Relaxed structures from a DFT study of Ge on Si's site at the Si core of the basal 90° Shockley partial in SiC (P63mc)

They can include metastable forms and reference structures, such as a clean host or a free molecule. Learned potentials proposed many of the starting structures, and made any amorphous part.

The defect in the dipole's cell (C448GeSi447, charge +2), relaxed in r2SCAN:
896
Lattice="19.5304 -20.1947 -1.4829 17.7455 20.1947 1.5496 0 0 12.3107" pbc="T T T"
C 7.011 -2.977 -0.084
Si 5.333 -2.252 -0.103
C 19.099 -17.97 -0.029
Si 20.902 -17.345 -0.032
C 20.981 -15.452 -0.008
C 15.687 -15.422 -0.007
Si 17.466 -14.798 -0.003
Si 22.777 -14.828 -0.003
C 17.498 -12.907 0.016
C 22.814 -12.923 0.023
Si 15.738 -12.271 0.019
Si 21.042 -12.287 0.022
Si 26.389 -12.32 0.045
C 10.429 -10.41 0.026
C 15.736 -10.394 0.035
C 21.052 -10.391 0.04
Si 13.964 -9.774 0.035
Si 19.273 -9.76 0.041
Si 24.619 -9.755 0.048
C 8.648 -7.948 0.006
Si 10.421 -7.351 0.038
C 31.811 -5.321 0.027
Si 6.935 -4.849 -0.032
Si 28.19 -4.616 0.043
C 33.726 -2.81 -0.002
C 28.195 -2.644 0.02
Si 31.959 -2.165 -0.012
C 26.399 -10.401 0.051
C 13.942 -7.898 0.052
C 19.252 -7.863 0.059
C 24.617 -7.834 0.061
C 29.974 -7.832 0.051
Si 15.697 -7.256 0.06
Si 21.024 -7.233 0.063
Si 26.4 -7.193 0.063
C 10.413 -5.505 0.062
C 15.647 -5.374 0.084
C 20.973 -5.338 0.082
C 26.389 -5.266 0.075
Si 12.14 -4.816 0.084
Si 17.393 -4.727 0.087
Si 22.74 -4.699 0.087
C 12.085 -2.932 0.131
C 17.281 -2.835 0.109
C 22.632 -2.799 0.112
Si 15.482 -2.218 0.121
Si 20.797 -2.192 0.109
Si 26.298 -2.127 0.114
C 15.26 -0.333 0.148
C 20.592 -0.304 0.127
Si 18.772 0.325 0.122
Si 10.321 -2.406 0.156
C 26.123 -0.214 0.243
Si 13.428 0.279 0.196
Si 24.042 0.419 0.157
C 9.898 -0.573 0.452
C 8.31 -0.558 1.1
C 4.435 -2.874 1.448
Si 7.89 -2.39 1.442
C 2.928 -0.318 1.415
C 29.669 -0.243 1.444
Si 4.759 0.293 1.366
C 4.937 2.183 1.431
Si 6.778 2.766 1.438
Si 18.25 -17.33 1.514
C 23.656 -15.472 1.532
C 18.327 -15.44 1.532
Si 14.838 -14.768 1.538
Si 20.112 -14.811 1.535
Si 7.767 -7.345 1.538
C 7.78 -5.492 1.521
C 31.009 -2.777 1.545
Si 2.712 -2.213 1.452
Si 34.668 -2.19 1.532
Si 29.226 -2.107 1.538
C 34.869 -0.292 1.498
Si 36.684 0.334 1.506
Si 31.46 0.39 1.485
C 31.584 2.276 1.519
Si 33.369 2.889 1.527
C 6.819 4.675 1.494
Si 10.431 10.429 1.543
C 15.8 12.309 1.531
C 21.1 12.285 1.534
Si 17.585 12.931 1.528
Si 22.871 12.891 1.535
Si 12.243 12.965 1.528
C 17.643 14.825 1.507
C 22.908 14.766 1.512
Si 14.1 15.48 1.506
Si 19.435 15.452 1.502
C 19.551 17.35 1.471
Si 17.809 17.995 1.474
C 14.857 -12.89 1.554
C 20.15 -12.913 1.556
C 25.488 -12.948 1.577
Si 13.094 -12.262 1.557
Si 18.385 -12.281 1.558
Si 23.713 -12.299 1.567
C 13.088 -10.401 1.571
C 18.389 -10.393 1.576
C 23.725 -10.391 1.582
Si 11.314 -9.799 1.568
Si 16.615 -9.762 1.578
Si 21.943 -9.757 1.582
Si 27.292 -9.757 1.593
C 11.303 -7.941 1.578
C 16.59 -7.873 1.596
C 21.93 -7.85 1.599
C 27.297 -7.825 1.599
Si 13.055 -7.293 1.593
Si 18.353 -7.242 1.601
Si 23.709 -7.215 1.603
Si 29.083 -7.189 1.592
C 13.021 -5.422 1.619
C 18.298 -5.354 1.622
C 23.672 -5.309 1.619
C 29.099 -5.251 1.583
Si 9.543 -4.914 1.602
Si 14.753 -4.75 1.627
Si 20.055 -4.716 1.625
Si 25.453 -4.655 1.621
Si 30.933 -4.681 1.57
C 19.941 -2.821 1.645
C 25.378 -2.738 1.642
Si 18.127 -2.203 1.648
Si 23.509 -2.17 1.647
C 10.511 2.085 1.648
C 15.942 2.202 1.646
C 21.26 2.231 1.634
C 26.437 2.396 1.647
Si 12.305 2.768 1.646
Si 17.701 2.839 1.634
Si 22.986 2.89 1.645
Si 28.159 3.058 1.576
C 12.238 4.671 1.603
C 17.617 4.726 1.607
C 22.926 4.765 1.604
C 28.177 4.888 1.557
Si 8.627 5.283 1.561
Si 14.021 5.33 1.601
Si 19.377 5.369 1.603
Si 24.664 5.44 1.596
Si 29.95 5.467 1.555
C 8.636 7.216 1.554
C 13.993 7.238 1.577
C 19.341 7.259 1.58
C 24.646 7.303 1.576
C 29.954 7.328 1.565
Si 12.205 7.859 1.569
Si 17.558 7.881 1.576
Si 22.868 7.901 1.577
Si 28.18 7.932 1.568
C 12.207 9.775 1.55
C 17.551 9.771 1.556
C 22.857 9.769 1.562
Si 15.776 10.406 1.551
Si 21.088 10.4 1.555
Si 26.397 10.388 1.566
C 9.558 -3.085 1.667
C 14.654 -2.858 1.658
Si 12.868 -2.259 1.68
C 17.928 -0.317 1.661
C 23.287 -0.28 1.682
Si 16.108 0.31 1.677
Si 21.434 0.346 1.658
C 12.58 -0.377 1.762
Si 10.706 0.186 1.892
Si 26.679 0.57 1.919
Si 7.493 0.207 2.748
C 5.618 -0.359 2.877
Si 28.854 0.564 2.899
Si 20.903 -17.345 3.047
Si 6.935 -4.849 3.045
C 7.011 -2.977 2.994
Si 5.332 -2.252 2.975
C 32.255 -0.272 3.016
Si 2.072 0.321 2.962
Si 34.052 0.35 3.043
C 7.685 2.105 2.968
C 2.238 2.213 2.985
Si 4.056 2.825 2.978
Si 5.93 5.329 3.034
C 14.975 14.84 3.047
C 20.288 14.809 3.046
Si 22.07 15.424 3.042
Si 16.779 15.463 3.043
C 16.891 17.363 3.018
C 19.101 -17.97 3.05
C 20.982 -15.451 3.07
C 15.689 -15.423 3.071
Si 17.466 -14.798 3.075
Si 22.777 -14.828 3.075
C 17.499 -12.907 3.094
C 22.814 -12.923 3.1
Si 15.739 -12.271 3.096
Si 21.042 -12.287 3.099
Si 26.389 -12.32 3.123
C 10.429 -10.409 3.104
C 15.736 -10.394 3.113
C 21.052 -10.391 3.117
C 26.399 -10.4 3.128
Si 13.965 -9.773 3.113
Si 19.273 -9.76 3.119
Si 24.619 -9.754 3.125
C 8.648 -7.947 3.083
C 13.942 -7.897 3.13
C 19.252 -7.862 3.137
C 24.617 -7.833 3.139
C 29.975 -7.833 3.131
Si 10.421 -7.351 3.116
Si 15.697 -7.256 3.138
Si 21.024 -7.233 3.141
Si 26.4 -7.189 3.14
C 10.413 -5.505 3.14
C 31.816 -5.325 3.111
Si 28.182 -4.597 3.12
C 33.739 -2.817 3.079
C 28.176 -2.613 3.092
Si 31.978 -2.165 3.072
C 34.205 2.239 3.06
C 29.019 2.408 3.069
Si 9.545 2.691 3.139
Si 30.778 2.958 3.071
C 9.528 4.625 3.118
C 14.937 4.709 3.146
C 20.278 4.738 3.144
C 25.546 4.839 3.136
C 30.815 4.824 3.083
Si 11.321 5.293 3.132
Si 16.709 5.354 3.141
Si 22.028 5.389 3.141
Si 27.297 5.486 3.105
C 11.311 7.217 3.11
C 16.673 7.252 3.118
C 21.997 7.271 3.119
C 27.294 7.337 3.106
Si 9.531 7.859 3.094
Si 14.885 7.871 3.113
Si 20.218 7.888 3.116
Si 25.518 7.924 3.113
C 9.538 9.784 3.083
C 14.883 9.771 3.093
C 20.208 9.769 3.097
C 25.51 9.779 3.106
Si 13.106 10.411 3.087
Si 18.438 10.405 3.092
Si 23.736 10.392 3.098
C 13.127 12.326 3.07
C 18.457 12.3 3.07
C 23.739 12.263 3.079
Si 14.921 12.94 3.066
Si 20.234 12.92 3.069
C 15.647 -5.373 3.161
C 20.973 -5.338 3.159
C 26.386 -5.26 3.152
Si 12.14 -4.816 3.162
Si 17.393 -4.727 3.165
Si 22.741 -4.697 3.163
C 12.085 -2.932 3.209
C 17.281 -2.834 3.186
C 22.636 -2.796 3.181
Si 10.321 -2.406 3.234
Si 15.483 -2.218 3.198
Si 20.8 -2.19 3.182
Si 26.237 -2.088 3.2
C 15.26 -0.334 3.225
C 20.601 -0.303 3.193
Si 18.777 0.325 3.193
C 13.248 2.17 3.197
C 18.611 2.215 3.175
C 23.871 2.262 3.182
Si 15.02 2.818 3.18
Si 20.356 2.855 3.172
Si 25.564 2.986 3.181
Si 13.429 0.279 3.273
Si 24.062 0.375 3.26
C 25.852 -0.227 3.356
C 9.898 -0.573 3.53
C 8.31 -0.557 4.178
C 29.636 -0.199 4.429
Si 4.758 0.293 4.445
C 4.435 -2.874 4.526
Si 7.89 -2.39 4.519
Si 2.712 -2.213 4.531
C 2.926 -0.318 4.494
Si 31.425 0.386 4.535
C 4.936 2.183 4.509
Si 6.778 2.766 4.516
C 19.552 17.35 4.549
C 18.001 19.891 4.527
Si 18.247 -17.331 4.592
C 23.655 -15.472 4.61
C 18.327 -15.441 4.61
Si 14.835 -14.771 4.612
Si 20.112 -14.812 4.612
C 14.856 -12.892 4.631
C 20.15 -12.913 4.634
Si 13.094 -12.264 4.633
Si 18.384 -12.281 4.636
Si 23.712 -12.299 4.645
C 13.088 -10.402 4.648
Si 11.314 -9.799 4.646
Si 7.767 -7.345 4.616
C 7.78 -5.492 4.599
Si 30.927 -4.671 4.646
C 31 -2.765 4.618
Si 34.674 -2.19 4.612
Si 29.215 -2.063 4.595
C 34.882 -0.294 4.585
Si 36.687 0.333 4.588
C 31.59 2.274 4.593
Si 33.367 2.886 4.602
Si 28.166 3.036 4.622
C 6.819 4.675 4.572
C 28.178 4.877 4.628
Si 8.627 5.283 4.638
Si 29.95 5.462 4.627
C 8.636 7.216 4.632
C 29.954 7.326 4.642
Si 12.205 7.859 4.647
Si 28.181 7.933 4.646
C 12.208 9.774 4.628
C 17.551 9.771 4.634
C 22.856 9.77 4.639
Si 10.431 10.429 4.622
Si 15.777 10.405 4.628
Si 21.087 10.401 4.633
Si 26.397 10.388 4.644
C 15.8 12.309 4.609
C 21.099 12.286 4.612
Si 17.585 12.931 4.606
Si 22.871 12.891 4.613
Si 12.245 12.964 4.609
C 17.643 14.824 4.585
C 22.908 14.766 4.589
Si 14.104 15.477 4.586
Si 19.435 15.452 4.58
Si 17.81 17.994 4.552
C 25.487 -12.948 4.654
C 18.389 -10.393 4.654
C 23.725 -10.391 4.66
Si 16.615 -9.762 4.656
Si 21.943 -9.757 4.66
Si 27.292 -9.756 4.67
C 11.303 -7.941 4.656
C 16.59 -7.873 4.674
C 21.929 -7.851 4.677
C 27.297 -7.824 4.676
Si 13.055 -7.293 4.671
Si 18.353 -7.242 4.679
Si 23.707 -7.216 4.68
Si 29.081 -7.184 4.668
C 13.021 -5.422 4.697
C 18.298 -5.354 4.699
C 23.667 -5.312 4.697
C 29.095 -5.244 4.657
Si 9.543 -4.914 4.68
Si 14.754 -4.75 4.705
Si 20.055 -4.715 4.702
Si 25.446 -4.656 4.7
C 9.558 -3.085 4.744
C 14.655 -2.858 4.736
C 19.942 -2.82 4.719
C 25.356 -2.75 4.729
Si 18.128 -2.202 4.724
Si 23.49 -2.162 4.73
C 17.93 -0.316 4.734
Si 21.42 0.341 4.743
C 10.512 2.085 4.726
C 15.942 2.202 4.723
C 21.25 2.23 4.714
C 26.432 2.392 4.711
Si 12.305 2.768 4.723
Si 17.701 2.839 4.711
Si 22.98 2.884 4.713
C 12.238 4.671 4.68
C 17.617 4.726 4.684
C 22.921 4.764 4.682
Si 14.021 5.33 4.679
Si 19.377 5.368 4.679
Si 24.658 5.444 4.671
C 13.993 7.238 4.655
C 19.341 7.259 4.658
C 24.642 7.308 4.655
Si 17.558 7.88 4.654
Si 22.867 7.902 4.655
Si 12.869 -2.259 4.757
C 12.581 -0.377 4.839
C 23.223 -0.28 4.771
Si 16.109 0.31 4.753
Si 26.626 0.547 4.945
Si 10.706 0.186 4.969
Si 7.493 0.207 5.825
Si 28.831 0.55 5.908
C 5.618 -0.359 5.955
Si 2.071 0.321 6.043
C 7.685 2.105 6.045
C 19.097 -17.97 6.129
Si 20.901 -17.346 6.125
C 20.981 -15.452 6.148
C 15.686 -15.425 6.148
Si 6.935 -4.849 6.123
C 7.011 -2.977 6.071
Si 5.333 -2.252 6.053
Si 31.971 -2.159 6.144
C 32.237 -0.267 6.083
Si 34.038 0.35 6.116
C 2.237 2.213 6.064
C 34.204 2.239 6.138
C 29.008 2.396 6.134
Si 4.056 2.825 6.056
Si 30.77 2.95 6.134
Si 5.93 5.329 6.112
C 13.128 12.324 6.15
C 18.457 12.3 6.149
Si 14.922 12.94 6.145
Si 20.234 12.921 6.147
C 14.977 14.838 6.127
C 20.288 14.809 6.124
Si 22.07 15.424 6.12
Si 16.781 15.463 6.121
C 16.895 17.362 6.098
Si 17.464 -14.799 6.151
Si 22.776 -14.829 6.153
C 17.498 -12.908 6.171
C 22.813 -12.923 6.178
Si 15.738 -12.272 6.173
Si 21.042 -12.288 6.177
Si 26.389 -12.32 6.2
C 10.429 -10.411 6.181
C 15.736 -10.395 6.191
C 21.052 -10.392 6.195
C 26.399 -10.4 6.206
Si 13.964 -9.774 6.191
Si 19.273 -9.76 6.196
Si 24.619 -9.754 6.203
C 8.648 -7.948 6.161
C 13.942 -7.898 6.208
C 19.251 -7.863 6.215
C 24.616 -7.834 6.216
C 29.974 -7.832 6.207
Si 10.421 -7.351 6.194
Si 15.698 -7.256 6.216
Si 21.022 -7.234 6.218
Si 26.399 -7.189 6.217
C 10.413 -5.505 6.218
C 15.647 -5.373 6.239
C 20.97 -5.339 6.237
C 26.384 -5.263 6.228
C 31.813 -5.322 6.186
Si 12.14 -4.816 6.24
Si 17.394 -4.727 6.242
Si 22.737 -4.699 6.241
Si 28.179 -4.591 6.191
C 33.734 -2.815 6.155
C 28.167 -2.607 6.16
Si 9.546 2.691 6.216
Si 20.351 2.856 6.247
Si 25.559 2.985 6.236
C 9.528 4.625 6.196
C 14.938 4.709 6.224
C 20.276 4.739 6.223
C 25.544 4.839 6.209
C 30.811 4.818 6.158
Si 11.321 5.293 6.21
Si 16.709 5.354 6.219
Si 22.026 5.389 6.216
Si 27.297 5.48 6.172
C 11.311 7.217 6.187
C 16.673 7.251 6.196
C 21.996 7.271 6.197
C 27.294 7.334 6.181
Si 9.531 7.859 6.172
Si 14.885 7.87 6.191
Si 20.218 7.888 6.194
Si 25.518 7.923 6.19
C 9.537 9.784 6.16
C 14.883 9.771 6.171
C 20.207 9.769 6.175
C 25.511 9.778 6.184
Si 13.106 10.41 6.165
Si 18.437 10.405 6.169
Si 23.736 10.392 6.176
C 23.739 12.263 6.157
C 12.086 -2.932 6.287
C 17.283 -2.833 6.264
C 22.623 -2.801 6.263
Si 10.321 -2.406 6.312
Si 15.484 -2.218 6.276
Si 20.792 -2.189 6.262
Si 26.226 -2.088 6.27
C 15.262 -0.333 6.302
C 20.577 -0.304 6.275
Si 18.768 0.324 6.273
Si 24.035 0.373 6.321
C 13.248 2.17 6.275
C 18.606 2.216 6.254
C 23.864 2.262 6.255
Si 15.02 2.818 6.258
C 25.827 -0.227 6.421
Si 13.43 0.279 6.351
C 9.898 -0.573 6.608
C 8.31 -0.557 7.256
C 29.615 -0.205 7.477
Si 4.759 0.293 7.522
C 4.436 -2.874 7.604
Si 7.891 -2.39 7.597
Si 2.712 -2.213 7.609
C 2.928 -0.318 7.571
Si 31.402 0.387 7.594
C 4.937 2.183 7.587
Si 6.778 2.766 7.594
C 6.819 4.675 7.649
C 19.552 17.35 7.628
Si 17.81 17.995 7.631
C 17.999 19.891 7.611
Si 18.243 -17.331 7.67
C 23.655 -15.473 7.688
C 18.323 -15.442 7.688
Si 14.833 -14.772 7.688
Si 20.11 -14.812 7.69
C 14.855 -12.893 7.709
C 20.149 -12.914 7.712
C 25.487 -12.948 7.732
Si 13.092 -12.265 7.71
Si 18.383 -12.281 7.713
Si 23.712 -12.299 7.722
C 13.088 -10.403 7.726
C 18.388 -10.394 7.732
C 23.725 -10.392 7.737
Si 11.314 -9.8 7.723
Si 16.615 -9.762 7.733
Si 21.942 -9.758 7.738
Si 27.291 -9.756 7.748
C 11.303 -7.941 7.733
Si 7.767 -7.345 7.694
Si 13.055 -7.293 7.749
Si 29.08 -7.186 7.743
C 7.78 -5.492 7.677
C 29.092 -5.246 7.73
Si 30.924 -4.672 7.72
C 30.992 -2.766 7.692
Si 34.665 -2.189 7.689
Si 29.205 -2.069 7.659
C 34.859 -0.292 7.667
Si 36.678 0.334 7.669
C 31.582 2.273 7.666
Si 33.361 2.885 7.675
Si 28.161 3.036 7.678
C 28.177 4.875 7.701
Si 8.627 5.283 7.716
Si 24.658 5.442 7.744
Si 29.949 5.46 7.698
C 8.636 7.216 7.71
C 13.993 7.238 7.733
C 19.341 7.259 7.736
C 24.643 7.306 7.733
C 29.953 7.324 7.718
Si 12.205 7.86 7.724
Si 17.558 7.881 7.732
Si 22.867 7.902 7.732
Si 28.18 7.931 7.721
C 12.208 9.774 7.706
C 17.551 9.771 7.712
C 22.856 9.77 7.717
Si 10.431 10.429 7.698
Si 15.777 10.405 7.707
Si 21.088 10.401 7.711
Si 26.397 10.387 7.721
C 15.8 12.309 7.688
C 21.1 12.286 7.69
Si 17.585 12.931 7.684
Si 22.871 12.891 7.691
Si 12.244 12.966 7.685
C 17.643 14.825 7.664
C 22.908 14.766 7.667
Si 14.101 15.479 7.662
Si 19.435 15.452 7.658
C 16.589 -7.874 7.752
C 21.928 -7.852 7.754
C 27.296 -7.825 7.753
Si 18.353 -7.242 7.757
Si 23.705 -7.218 7.758
C 13.021 -5.422 7.774
C 18.298 -5.354 7.777
C 23.665 -5.314 7.775
Si 9.543 -4.914 7.758
Si 14.754 -4.75 7.783
Si 20.055 -4.715 7.781
Si 25.442 -4.662 7.774
C 9.558 -3.085 7.822
C 14.655 -2.858 7.813
C 19.941 -2.82 7.802
C 25.348 -2.756 7.803
Si 12.869 -2.259 7.835
Si 18.127 -2.201 7.805
Si 23.482 -2.167 7.805
C 17.928 -0.315 7.818
C 23.204 -0.284 7.84
Si 16.108 0.31 7.833
Si 21.403 0.341 7.817
C 10.512 2.085 7.803
C 15.941 2.202 7.802
C 21.247 2.231 7.791
C 26.423 2.399 7.773
Si 12.305 2.768 7.801
Si 17.7 2.839 7.79
Si 22.976 2.888 7.781
C 12.238 4.671 7.758
C 17.616 4.726 7.763
C 22.92 4.766 7.759
Si 14.021 5.33 7.756
Si 19.377 5.369 7.757
C 12.581 -0.377 7.917
Si 10.706 0.186 8.047
Si 26.599 0.556 7.967
Si 7.493 0.207 8.903
Si 28.783 0.56 8.921
C 5.619 -0.359 9.032
C 7.011 -2.977 9.149
Si 5.333 -2.252 9.13
Si 2.072 0.321 9.119
C 7.685 2.105 9.123
C 2.237 2.212 9.141
Si 4.056 2.825 9.134
C 19.097 -17.97 9.205
Si 20.901 -17.345 9.202
C 20.981 -15.452 9.225
C 15.682 -15.423 9.226
Si 17.463 -14.799 9.229
Si 22.776 -14.829 9.23
C 17.497 -12.908 9.249
C 8.649 -7.948 9.239
Si 6.935 -4.849 9.201
C 33.722 -2.809 9.234
C 28.154 -2.627 9.228
Si 31.952 -2.165 9.221
C 32.179 -0.266 9.17
Si 34.021 0.354 9.201
C 34.192 2.239 9.217
C 29.001 2.39 9.199
Si 30.763 2.952 9.2
C 30.807 4.817 9.234
Si 5.93 5.329 9.19
Si 27.3 5.479 9.246
Si 9.531 7.859 9.249
C 9.537 9.784 9.238
C 14.883 9.771 9.248
Si 13.106 10.411 9.242
Si 18.438 10.405 9.247
C 13.127 12.326 9.227
C 18.458 12.3 9.226
C 23.74 12.262 9.235
Si 14.921 12.941 9.223
Si 20.234 12.92 9.224
C 14.974 14.84 9.205
C 20.289 14.809 9.202
Si 22.07 15.424 9.197
Si 16.779 15.464 9.199
C 16.889 17.364 9.176
C 22.813 -12.923 9.256
Si 15.737 -12.272 9.25
Si 21.042 -12.288 9.255
Si 26.389 -12.321 9.278
C 10.429 -10.411 9.259
C 15.736 -10.395 9.268
C 21.052 -10.392 9.273
C 26.399 -10.401 9.283
Si 13.964 -9.774 9.268
Si 19.273 -9.76 9.274
Si 24.619 -9.755 9.28
C 13.942 -7.898 9.285
C 19.252 -7.863 9.292
C 24.615 -7.836 9.294
C 29.974 -7.832 9.283
Si 10.421 -7.352 9.271
Si 15.697 -7.256 9.294
Si 21.023 -7.233 9.296
Si 26.397 -7.193 9.295
C 10.413 -5.505 9.295
C 15.647 -5.373 9.317
C 20.972 -5.338 9.316
C 26.38 -5.266 9.306
C 31.81 -5.319 9.264
Si 12.14 -4.816 9.317
Si 17.394 -4.727 9.32
Si 22.739 -4.699 9.321
Si 28.174 -4.606 9.263
C 17.282 -2.834 9.342
C 22.631 -2.797 9.349
Si 20.795 -2.189 9.344
Si 26.222 -2.117 9.336
C 18.609 2.216 9.333
C 23.864 2.266 9.329
Si 9.546 2.691 9.294
Si 15.02 2.818 9.336
Si 20.353 2.857 9.325
Si 25.558 2.99 9.291
C 9.528 4.624 9.273
C 14.937 4.709 9.302
C 20.278 4.739 9.301
C 25.546 4.837 9.288
Si 11.321 5.293 9.287
Si 16.709 5.354 9.297
Si 22.026 5.391 9.294
C 11.311 7.217 9.265
C 16.673 7.252 9.274
C 21.997 7.271 9.275
C 27.295 7.331 9.259
Si 14.885 7.871 9.269
Si 20.218 7.888 9.272
Si 25.519 7.922 9.268
C 20.208 9.769 9.253
C 25.511 9.777 9.261
Si 23.737 10.392 9.253
C 12.086 -2.932 9.364
Si 10.321 -2.406 9.389
Si 15.483 -2.218 9.354
C 15.26 -0.333 9.382
C 20.587 -0.303 9.362
C 25.801 -0.242 9.448
Si 13.429 0.279 9.429
Si 18.769 0.325 9.356
Si 23.996 0.381 9.373
C 13.248 2.17 9.353
C 9.898 -0.573 9.685
C 8.31 -0.558 10.333
C 29.409 -0.224 10.549
C 2.928 -0.318 10.648
Si 4.759 0.293 10.599
Si 18.246 -17.331 10.746
C 4.436 -2.874 10.681
Si 7.891 -2.39 10.675
Si 2.712 -2.213 10.686
Si 29.169 -2.116 10.742
C 34.865 -0.292 10.734
Si 36.681 0.334 10.741
Si 31.401 0.418 10.692
C 4.937 2.183 10.664
Si 6.778 2.766 10.671
Si 28.173 3.029 10.746
C 6.819 4.675 10.727
C 17.643 14.825 10.741
C 22.908 14.766 10.745
Si 14.098 15.481 10.739
Si 19.435 15.452 10.735
C 19.551 17.35 10.705
Si 17.809 17.995 10.708
C 18 19.891 10.685
C 23.655 -15.472 10.765
C 18.324 -15.441 10.765
Si 14.837 -14.769 10.77
Si 20.111 -14.812 10.768
C 14.854 -12.892 10.787
C 20.15 -12.913 10.789
C 25.487 -12.948 10.81
Si 13.092 -12.264 10.789
Si 18.384 -12.281 10.791
Si 23.712 -12.299 10.8
C 13.088 -10.403 10.803
C 18.388 -10.393 10.809
C 23.725 -10.392 10.815
Si 11.314 -9.8 10.801
Si 16.615 -9.762 10.811
Si 21.943 -9.757 10.815
Si 27.291 -9.757 10.825
C 11.303 -7.941 10.811
C 16.59 -7.874 10.829
C 21.93 -7.851 10.832
C 27.296 -7.826 10.831
Si 7.767 -7.345 10.771
Si 13.055 -7.294 10.826
Si 18.353 -7.242 10.834
Si 23.708 -7.217 10.836
Si 29.081 -7.189 10.82
C 7.78 -5.492 10.754
C 29.091 -5.249 10.807
Si 9.543 -4.914 10.835
Si 30.92 -4.673 10.798
C 30.977 -2.754 10.77
Si 34.665 -2.189 10.765
C 31.561 2.285 10.75
C 26.437 2.372 10.847
Si 33.361 2.89 10.756
C 12.238 4.671 10.836
C 17.617 4.726 10.841
C 22.924 4.767 10.838
C 28.173 4.864 10.779
Si 8.627 5.283 10.794
Si 14.021 5.33 10.834
Si 19.377 5.369 10.836
Si 24.662 5.441 10.826
Si 29.947 5.458 10.776
C 8.636 7.216 10.787
C 13.993 7.238 10.81
C 19.341 7.259 10.814
C 24.645 7.304 10.811
C 29.952 7.32 10.797
Si 12.204 7.859 10.802
Si 17.558 7.881 10.81
Si 22.868 7.901 10.81
Si 28.18 7.931 10.799
C 12.207 9.774 10.783
C 17.551 9.771 10.789
C 22.857 9.769 10.795
Si 10.431 10.429 10.776
Si 15.777 10.406 10.784
Si 21.088 10.4 10.788
Si 26.397 10.387 10.799
C 15.8 12.309 10.765
C 21.1 12.285 10.767
Si 17.585 12.931 10.762
Si 22.871 12.891 10.768
Si 12.242 12.966 10.762
C 13.021 -5.422 10.852
C 18.298 -5.354 10.855
C 23.67 -5.311 10.854
Si 14.753 -4.75 10.86
Si 20.055 -4.716 10.859
Si 25.45 -4.662 10.857
C 9.558 -3.085 10.899
C 14.654 -2.858 10.891
C 19.94 -2.82 10.88
C 25.372 -2.745 10.894
Si 12.868 -2.259 10.913
Si 18.127 -2.202 10.883
Si 23.498 -2.169 10.892
C 17.927 -0.316 10.897
C 23.249 -0.276 10.935
Si 16.108 0.31 10.911
Si 21.415 0.346 10.905
Si 26.393 0.573 10.945
C 10.511 2.085 10.881
C 15.942 2.202 10.88
C 21.256 2.232 10.871
Si 12.305 2.768 10.879
Si 17.701 2.839 10.868
Si 22.981 2.895 10.86
C 12.58 -0.377 10.995
Si 10.706 0.186 11.125
Si 7.493 0.207 11.981
C 5.619 -0.359 12.11
C 32.203 -0.264 12.231
Si 2.072 0.321 12.195
Ge 28.968 0.564 12.207
C 7.685 2.105 12.201
C 2.238 2.212 12.218
Si 4.056 2.825 12.211
Si 34.034 0.352 12.266
C 34.195 2.24 12.291
C 28.978 2.448 12.309
Si 30.782 2.967 12.305
C 30.804 4.824 12.318
Si 5.93 5.329 12.267
Si 27.304 5.479 12.331
C 11.311 7.217 12.343
C 27.296 7.331 12.336
Si 9.531 7.859 12.327
Si 14.885 7.871 12.346
Si 20.218 7.888 12.349
Si 25.52 7.922 12.345
C 9.537 9.784 12.315
C 14.883 9.771 12.326
C 20.208 9.769 12.33
C 25.512 9.777 12.339
Si 13.106 10.411 12.32
Si 18.438 10.405 12.325
Si 23.737 10.391 12.331
C 13.127 12.325 12.303
C 18.458 12.3 12.304
C 23.74 12.262 12.312
Si 14.921 12.941 12.3
Si 20.234 12.92 12.302
C 14.974 14.841 12.281
C 20.289 14.809 12.279
Si 22.07 15.424 12.275
Si 16.779 15.464 12.276
C 16.888 17.364 12.252
C 13.248 2.17 12.43
C 18.611 2.216 12.41
C 23.879 2.278 12.409
Si 9.545 2.691 12.372
Si 15.02 2.818 12.414
Si 20.356 2.858 12.405
Si 25.58 2.984 12.42
C 9.528 4.625 12.351
C 14.937 4.709 12.379
C 20.279 4.74 12.379
C 25.554 4.83 12.363
Si 11.321 5.293 12.365
Si 16.709 5.354 12.374
Si 22.028 5.39 12.374
C 16.672 7.252 12.351
C 21.997 7.27 12.352
C 18 19.891 13.76
